First-principles data

crystal  space group  system  functional  remark  result
BaIrNiZn  R3m  (11-20) surface, 8.5 Å film  BEEF-vdW  -  near-Fermi-level density of states (DOS, window half-width ≈ 0.2 eV) 0.809 states/eV per atom
L21 GaNi2Sc(110) slab  -  slab thickness = 4.2 Å  DFT (PBEsol)  -  near-Fermi-level density of states (DOS, window half-width ≈ 0.2 eV) 0.649 states/eV per atom
In4AuPd15  P4/mmm  neutral palladium-site vacancy (site 5 of 6), 40-atom supercell, referenced to the pure elements  PET-OMat-S (machine-learned potential)  -  defect formation enthalpy ΔHf 0.98 eV
BiY2Te  R-3m  sulfur on the tellurium site, 1 out of 7  DFT (r2SCAN)  -  near-Fermi-level density of states (DOS, window half-width ≈ 0.4 eV) 0.374 states/eV per atom
gamma-MnO2(001) slab  C2/m  slab thickness = 6.0 Å  DFT (PBEsol)  not the ground state  surface energy 0.79 J m-2
NbZr3Hf  -  film, in (010) orientation,, thickness: approx. 14 Å, indexing: ordered cell  DFT (r2SCAN)  -  work function Φ 3.80 eV
ZnLi4N2  C2/m  -  hybrid DFT (HSE06)  -  strong-absorption edge at α = 10 × 10⁴ cm⁻¹ 3.365 eV; power reflection coefficient at 589 nm 17.87 %; 589 nm refractive index 2.464; extinction coefficient at 589 nm 0.000; 193 nm refractive index 2.086; extinction coefficient at 193 nm 1.749
Zr6NO  R-3  selenium on the nitrogen site, 1 out of 4  r2SCAN+SOC  -  near-Fermi-level density of states (DOS, window half-width ≈ 0.4 eV) 0.589 states/eV per atom
MgRh2  P63/mmc  (10-10) surface, 13.2 Å film  r2SCAN+rVV10  -  surface energy 1.96 J m-2
WN2  Fm-3m  -  DFT (r2SCAN)  -  theoretical band gap Eg 0.00 eV
Pb7Se6Te  C2/m  (100) surface, 13.6 Å film  MVS  -  electron affinity 3.27 eV
SnSc4N2S  P-6m2  neutral nitrogen antisite on the sulfur site, 32 atoms/cell  SCAN  -  near-Fermi-level density of states (DOS, window half-width ≈ 0.4 eV) 0.329 states/eV per atom